Simulation summary

Task: estimate the HSE06 result for CuAgAl2S3Te [Cm].
Answer: energy measured from that of the P1 ordering with an unlike-pair fraction of 67% 20.31 meV atom⁻¹